First-principles data

crystal & symmetry & system & method & remark & a$_{iso}$(⁹¹Zr) [MHz] \\
\hline
baddeleyite (ZrO$_2$) & - & complex of F on the O site and Ca on the Zr site, charge 0, spin 1/2, on the O site with 3 Zr at a mean 2.09 Å, about C1 symmetry, nucleus: Zr with 7 O at 1.99 to 2.35 Å, 2.14 Å from the atom with the most spin & r2SCAN on HSE06 geometries & this charge is never the stable one; the isotropic part is numerically unsure by about 3 MHz; the isotropic part lacks core polarization; in a test radical the isotropic part was over 25% off the all-electron value & 10.5 \\
ordered Hf$_{0.5}$Zr$_{0.5}$O$_2$ & #7 & complex of La on the Hf site and Ga on the Hf site, polar orthorhombic phase, Hf and Zr in alternate (001) planes, charge -1, spin 1/2, about C1 symmetry, nucleus: Zr with 7 O at 2.05 to 2.32 Å, 2.15 Å from the atom with the most spin & DD-PBE0 on HSE06 geometries & this charge is never the stable one; the isotropic part is numerically unsure by about 3 MHz; the isotropic part lacks core polarization & -7.04 \\